Simulation summary

Formula	Space group	Case	Theory	Shortest S-Ti distance [Å]	Shortest S-N distance [Å]	Distance of S from the nearest ideal Ti site (an occupied one) [Å]	Distance of S from the nearest vacated N site [Å]
tetragonal dititanium nitride (Ti₂N)	P4₂/mnm	migration of the S interstitial, S on the N site with that atom kicked out in the ground state, at the highest saddle point for 3D diffusion, where S has 6 Ti and 1 N neighbors and host N is off-lattice	DFT (r2SCAN)	2.17	2.80	1.66	2.2